Calculated properties

Formula, Symmetry, Theory, Enthalpy of formation [eV/atom]
CdIn2GeN4, Pmn2_1, r2SCAN+rVV10, -0.16
Cs-Pd-Sn compound CsPd2Sn, Pmmn, r2SCAN meta-GGA, -0.40
cesium lanthanum thorium oxide (CsLaTh2O6), P2_1/m, HSE06 hybrid DFT, -3.45
beryllium tungsten nitride (BeWN2), P6_3mc, r2SCAN meta-GGA, -0.91
Hf2Sb, P63/mmc, r2SCAN meta-GGA, -0.32
yttrium palladium hydride (Y2Pd3H9), P6/mmm, r2SCAN meta-GGA, -0.33
hafnium zirconium nitride (HfZrN), P3m1, r2SCAN meta-GGA, -1.35
mercury zirconium nitride (Hg5Zr11N7), R3m, r2SCAN meta-GGA, -1.27
lanthanum yttrium manganese oxide (LaY8Mn7O24), P-1, r2SCAN+U, -3.08
Zr12BC6N5, P-3m1, DFT (PBEsol), -1.35
InAlTeO6, P-31c, r2SCAN+rVV10, -2.04
lead tin oxide (Pb3Sn7O20), Cmmm, r2SCAN meta-GGA, -1.58
ReTeSe, P-1, r2SCAN+rVV10, -0.29
Ti-Zn-Al compound Ti4ZnAl11, P4mm, r2SCAN meta-GGA, -0.42
NaLi2Al3Sb2Te2Br2, P3m1, r2SCAN+rVV10, -0.83
cesium hafnium tantalum nitride (Cs2Hf4Ta2N9), C2/m, r2SCAN+rVV10, -1.50